{"formula": "aqueous oxidation of the Si-As bond of Si(OH)3-AsH2 (a cluster model of arsenic-doped silicon) by peracetic acid", "case": "3 additional explicit waters, etchant concentration 1 mol L⁻¹, via a stepwise oxidation mechanism, not the lowest route located", "xc": "LC-ωPBE-D3(BJ)/SMD//B3LYP-D4", "remark": "this method missed its lab check", "Gibbs energy barrier at 25 °C (largest rise from the reactants or any minimum reached first) [kJ/mol]": 104.2}
{"formula": "cubic NiAl", "sg": "Pm-3m", "case": "dissolved Hf, Δμ_i ≤ 0 and vacancy E_f ≥ 0 as the only bounds on the rich limits, no limits from other compounds", "xc": "RPBE on r2SCAN geometries", "remark": "the same calculation in r2SCAN missed its lab check; this route is in doubt", "equilibrium activation energy of diffusion by Ni vacancies, from its most stable site (Ni-rich) [eV]": 6.22, "equilibrium activation energy of diffusion by Al vacancies, from its most stable site (Ni-rich) [eV]": 2.28, "equilibrium activation energy of diffusion by Ni vacancies, from its most stable site (Al-rich) [eV]": 3.10, "equilibrium activation energy of diffusion by Al vacancies, from its most stable site (Al-rich) [eV]": 3.32}
{"formula": "In-Ga-Zn oxide (amorphous, 5:1:6 metal atomic ratio)", "case": "Zn atom (bonded to 4 O at 1.89 to 1.99 Å) (the higher in coupling of 2 such), quenched, defect-free, sample ID 3", "xc": "r2SCAN", "remark": "such values missed their lab check; a learned potential made the glass", "quadrupole coupling C_Q of ⁶⁷Zn [MHz]": 23.5, "field-gradient asymmetry η": 0.82}
{"formula": "In-Ga-Zn oxide (amorphous, 4:1:1 metal atomic ratio)", "case": "O atom (bonded to 2 In and 1 Ga; 4.00 Å from the defect) at an O vacancy holding one H (charge +1; as H on metal; the missing O was bonded to 4 In; nearest metals In at 2.0 Å, In at 2.1 Å, In at 2.2 Å, In at 2.8 Å and In at 3.7 Å)", "xc": "LAK on r2SCAN geometries", "remark": "such values missed their lab check; a learned potential made the glass", "quadrupole coupling C_Q of ¹⁷O [MHz]": 4.95}
{"formula": "InGaZnO4 in a low-density amorphous state at 4.75 g/cm³", "case": "Zn atom (with a share of the trapped electrons; neighbours O at 1.92 and 1.93 Å; nearest metal In at 2.51 Å; 4.99 Å from the defect) at interstitial H (charge -1; as a hydroxyl; nearest metals Ga at 2.4 Å, In at 2.5 Å, Zn at 2.7 Å, In at 2.9 Å and In at 3.0 Å)", "xc": "r2SCAN", "remark": "not checked against measurements; a learned potential made the glass; metals trap two of the electrons, and in HSE06 such forms are almost never as stable as charge +1; without the cell's charged background, about 0.2 eV higher per unit of positive charge; with the core hole its sign may differ", "initial-state Zn 1s binding-energy shift (relative to its element's mean in the defect-free film) [eV]": 0.72, "initial-state Zn 1s binding-energy shift (relative to the same atom without the defect) [eV]": 0.83}
{"formula": "bare Co(0001)", "case": "reaction MoCl5 → MoCl4* + Cl* at a full inhibitor layer of acetylacetone (enol) (bound by Hacac → C5H7O2* + ½ H2; 2.7 per nm²), 1.47 nm² cell", "xc": "r2SCAN+rVV10", "remark": "not checked against measurements; the top may be a constrained point on the way into the layer", "transition-state energy (relative to the separated reactants) [eV]": -1.48}
{"formula": "aqueous cleavage of the Zn-O bond of Zn(OH)(H2O)2-OIn(OH)2(H2O) (a cluster model of an oxide of In, Ga, Zn or Sn, such as IGZO or ITO) by oxalic acid", "case": "3 additional explicit waters, etchant concentration 1 mol/L, via initial coordination of the entering group to the metal", "xc": "ωB97M-V/C-PCM//B3LYP-D4", "remark": "this method missed its lab check; the change with temperature is unreliable; rough, as its top isn't a saddle; the metal has fewer neighbors than in many solids, so may react far more easily than its film; the metal may hold too few waters; ωB97M-V's barriers on metals are below measured ones; forms with a further bridge, which can be much lower, were left out", "log10 of the Eyring rate per bond in s⁻¹ (80 °C, 1 mol/L of etchant)": 4.7}
{"formula": "Re(0001) with 1.0 F per nm² on its terrace", "case": "etch step *Re + *F → ReF(g) (the Re is an adatom, and takes F from the terrace), 1.05 nm² cell", "xc": "rev-vdW-DF2//r2SCAN+rVV10", "remark": "not checked against measurements", "reaction energy (to the adsorbed products, before desorption) [eV]": -1.04}